Compound	Symmetry	Case	Method	Remark	Result	measured
SrNiSi2	R-3m	-	PBEsol	-	N(E) within ~0.2 eV of EF 0.323 states/eV per atom; avg. Fermi velocity vF 6.305 10⁵ m/s; G_VRH 51.78 GPa; E_VRH 129.6 GPa; elastic stiffness c11 197.9 GPa; elastic stiffness c12 71.35 GPa	-
Ca-Rh-Bi compound CaRhBi	Pnma	(100) facet, thickness t = 7.3 Å	r2SCAN	-	N(E) within ~0.2 eV of EF 0.469 states/eV per atom	-
scandium zinc nitride (Sc3ZnN)	R-3c	(10-10) facet, thickness t = 7.1 Å	optB88-vdW	-	electron work function 2.4 eV	-
orthorhombic SnS	Pnma	-	HSE06	-	calculated width of the largest electronic gap close to EF 1.335 eV; calculated energy gap between occupied and unoccupied states 1.335 eV	band gap = 1.06 eV (single crystal, 300 K, indirect, XPS and IPES)
Au-Mg-In compound Au4MgIn7	Fd-3m	distant dopant pair	HSE06	doubtful: it includes the strain energy of another functional's geometry	pair association energy (negative favors association) 0.106 eV	-
Rh-Ni-Cu-Zn compound RhNiCuZn	F-43m	(110) facet, thickness t = 8.2 Å	PBEsol	-	N(E) within ~0.2 eV of EF 1.294 states/eV per atom; spin polarisation of the electronic states near the Fermi level -41.06 %; largest atomic spin magnetic moment 0.445 μB	-
EuHBr	P4/nmm	(100) facet, thickness t = 10.1 Å	HSE06	-	magnetization M 2.3 μB per atom	-
calcium tin selenide (Ca3SnSe4)	P4/mmm	(110) facet, thickness t = 14.7 Å	HSE06	-	ionization potential 4.0 eV	-
Cs2CdPb	Cmcm	-	r2SCAN	-	hole effective mass (harmonic mean over directions) 0.757 m₀	-
Ni-Ag-Cu compound Ni2AgCu5	Pmm2	(110) facet, thickness t = 8.3 Å	r2SCAN+rVV10	doubtful: it includes the strain energy of another functional's geometry	E_surf 1.8 J m⁻²	-
Mg2La3In4	C2/m	neutral La vacancy (site 2 of 2), 36-atom cell	PBEsol	-	N(E) within ~0.4 eV of EF 0.690 states/eV per atom	-
hafnium nitride (HfN)	-	film with its surfaces parallel to the (11-20) planes, about 8 Å thick, with titanium in place of the outermost hafnium	HSE06	-	N(E) within ~0.2 eV of EF 0.265 states/eV per atom	-